Computed values

Within DFT (PBEsol), a Hg-for-Zn substitution (HgZn) in ZnPtSr2 (space group No. 38) (substitution level 1/6) is found to have a ΔE_sub of -0.37 eV. Within r2SCAN+SOC, a Ga-for-Nb substitution (GaNb) in Cr3Si-type PtNb3 (substitution level 1/24) (remark: doubtful: it includes the strain energy of another functional's geometry) is found to have a ΔE_sub of -0.13 eV. Within DFT (LDA), K substituting for Zr in 1T-ZrTe2 (space group P-3m1) (1 in 9) (remark: doubtful: it includes the strain energy of another functional's geometry) is found to have a ΔE_sub of 2.93 eV. Mg substituting for Ti in 1T-TiSe2 (space group P-3m1) (1 in 9) was studied in DFT (r2SCAN) (remark: doubtful: it includes the strain energy of another functional's geometry), where its ΔE_sub equals 2.17 eV. Within DFT (LDA), Hg substituting for Al in MgZnGaAl2 (space group I4mm) (1 in 10) (remark: doubtful: it includes the strain energy of another functional's geometry) is found to have a ΔE_sub of 0.14 eV. Within DFT (PBEsol), In substituting for Au in MgYAu2 (space group Fm-3m) (1 in 16) is found to have a ΔE_sub of 0.74 eV. Within DFT (PBEsol), a Ta-for-Sc substitution (Ta_Sc) in Fe4VSc (space group No. 216) (substitution level 1/4) (remark: doubtful) is found to have a ΔE_sub of 0.06 eV. Ag substituting for Ge in alpha-cristobalite GeO2 (space group P41212) (1 in 8) was studied in PET-OMat-S (machine-learned potential), where its ΔE_sub equals 7.39 eV.